compound  system  functional  remark  nuclear quadrupole coupling constant C_Q of ¹⁷O [MHz]  quadrupolar asymmetry parameter ηQ
InGaZnO4 in a low-density amorphous state at 5.24 g/cm³  O atom (bonded to 1 In, 1 Ga and 1 Zn; 3.05 Å from the defect) at interstitial H (charge -1; as a hydroxyl; nearest metals Ga at 2.4 Å, Zn at 2.5 Å, Ga at 3.1 Å, Ga at 3.6 Å and Zn at 3.6 Å)  r2SCAN meta-GGA  such values missed their lab check; a learned potential made the glass; it may ionize in a larger cell; metals trap two of the electrons, and in HSE06 such forms are almost never as stable as charge +1; includes a lasting rearrangement of the glass  5.58  0.28